Calculated properties

amorphous indium gallium zinc oxide with an atomic ratio of In:Ga:Zn = 5:1:6, Zn atom (bonded to 4 O; 3.44 Å from the defect) at an O vacancy (charge +2; the missing O was bonded to 2 In and 1 Ga; nearest metals In at 2.2 Å, Ga at 2.5 Å, Zn at 3.2 Å, Zn at 3.3 Å and In at 3.3 Å) by LAK on r2SCAN geometries (remark: such values missed their lab check; a learned potential made the glass; includes a lasting rearrangement of the glass) => zinc-67 quadrupolar coupling C_Q -20.3 MHz
alpha-AlF3, interstitial Cl (Cl(i)), with the pure elements as reservoirs by r2SCAN with HSE06 band edges (remark: a lower state may be missing; not checked against measurements) => defect formation enthalpy with the Fermi energy at midgap 4.60 eV, ground-state defect charge for EF − EV = Eg/2 0.00 e
the gas-phase reaction Rh(Me-amd)(CO)2 → Rh(Me-amd)(CO) + CO, Me-amd: N,N'-dimethylacetamidinato by ωB97M-V//PBE0-D3(BJ) (remark: not checked against measurements) => enthalpy of bond dissociation at 298 K 198.1 kJ mol⁻¹, Gibbs free energy of reaction at 298 K and 1 bar 151 kJ mol⁻¹, Gibbs free energy of reaction at 500 K and 1 bar 119 kJ mol⁻¹, Gibbs free energy of reaction at 700 K and 1 bar 87 kJ mol⁻¹
Cl on O's site in amorphous InGaZnO4, at an O site originally bonded to Ga at 1.86 Å, Zn at 1.97 Å, In at 2.21 Å by HSE06 (relaxed in HSE06) (remark: a learned potential made the glass; not checked against measurements; one site in one model) => energy change on filling the oxygen vacancy from ½Cl2 (charge 0 before and +1 after, Fermi level at the conduction band edge, negative if favourable) -1.62 eV, energy change on filling the oxygen vacancy from ½Cl2 (charge +2 before and +1 after, Fermi level at the conduction band edge, negative if favourable) -1.84 eV
Co(CO)3(NO) on bare CoSi2(111) terminated by a Si-Co-Si trilayer, coverage 0.91 per nm², intact by r2SCAN+rVV10 (remark: not checked against measurements; at best metastable, as a reacted form is lower in r2SCAN+rVV10) => adsorption energy (negative if bound) -1.81 eV
monoclinic HfO2 (P21/c), interstitial Mo, charge -1, spin 1/2, about C1 symmetry, nucleus: Hf with 7 O at 2.12 to 2.27 Å and 1 Mo at 2.53 Å, 2.53 Å from the atom with the most spin by r2SCAN on HSE06 geometries => integrated spin magnetization in the atom's Voronoi volume -0.011 electrons
lanthanum- and germanium-doped Pca2_1 ZrO2 with the two dopants on 12.5% and 6.25% of the cation sites respectively and 3.12% of the O sites vacant for charge compensation, stress-free, one quasi-random Zr26La4Ge2O62 cell, uniform polarization reversal with oxygen crossing the cation planes, through Pbcm by PBEsol (remark: not checked against measurements; the polar phase is strongly distorted; a more distorted form of the stress-free polar phase is lower; includes an atom's hop to another site) => switching barrier Eb 180.3 meV per formula unit, energy difference between the reversed and initial states at fixed dopant positions 28.6 meV per formula unit, half the switched polarization along c 73.2 μC/cm²
extra potassium atom in porous organosilicate glass (SiCOH) with a 2:3 methyl-to-Si ratio, charge 0, mean over cells by HSE06 on r2SCAN geometries (remark: not checked against measurements; the glass is a bond-switching model; charge or spin leaves the guest in some cells) => Em for migration 10 Å away from the lowest-energy site 0.32 eV
SnO2 (P42/mnm) with P on 4.17% of the Sn sites (1.1×10²¹ cm⁻³), periodic array of neutral dopants, at the undoped r2SCAN lattice, no spin-orbit coupling by LAK on r2SCAN geometries (remark: not checked against measurements) => Fermi level relative to the conduction band minimum 1.272 eV
gas-phase dissociative electron attachment e⁻ + Si(nPr)Cl → SiCl⁻ + nPr by PBE0-D3(BJ)//ωB97X-D3(BJ) (remark: not checked against measurements) => thermochemical threshold Eth(0 K) 1.56 eV
MoHCl4 → MoHCl3 + Cl (gas phase) by PBE0-D3(BJ)//ωB97X-D3(BJ) (remark: not checked against measurements) => 0 K bond dissociation energy 2.34 eV
the reaction cyclo[CCCCHCHCH]* → CCHCHCHCC* on Ir(211) by rev-vdW-DF2 (remark: this method missed its lab check) => activation barrier relative to the adsorbed reactant 0.94 eV
amorphous indium gallium zinc oxide with an atomic ratio of In:Ga:Zn = 1:1:2, Zn atom (neighbours O at 1.95, 1.97, 1.98 and 2.00 Å; nearest metal Zn at 2.64 Å), defect-free, quenched sample 6 by HSE06 ΔSCF on r2SCAN geometries (remark: not checked against measurements; a learned potential made the glass) => Zn 2p chemical shift in binding energy, referenced to the average of all Zn sites in the defect-free film -0.31 eV
gaseous GaH, name: gallium monohydride by ωB97M-V without VV10//ωB97X-D3(BJ) (remark: not checked against measurements) => mean static electronic polarizability volume α′ 6.00 Å3
Σ9(114)[1-10] symmetric tilt GB in fcc Al by PBEsol + Landauer transport (remark: the same calculation in r2SCAN missed its lab check) => RA product 0.287 fΩ m², mean electron reflectivity 30.5 %, Landauer conductance per unit cross-sectional area 1.061 ×10¹⁵ S/m²
beta-Si3N4, substitutional B impurity at the Si site (BSi), charge -1, no free-carrier scattering, 1e20 defects/cm³ by r2SCAN + T-matrix and Boltzmann transport (remark: this method missed its lab check on dopants that give free carriers; the defect's scattering is probably a little low; this method makes the pure crystal's conductivity far too high) => average phonon-defect scattering rate at 2 THz due to force-constant changes only 0.041 ns⁻¹, average phonon-defect scattering rate at 3 THz due to force-constant changes only 0.38 ns⁻¹, average phonon-defect scattering rate at 4 THz due to force-constant changes only 0.67 ns⁻¹, average phonon-defect scattering rate at 6 THz due to force-constant changes only 4.3 ns⁻¹, average phonon-defect scattering rate at 8 THz due to force-constant changes only 19 ns⁻¹, average phonon-defect scattering rate at 12 THz due to force-constant changes only 43 ns⁻¹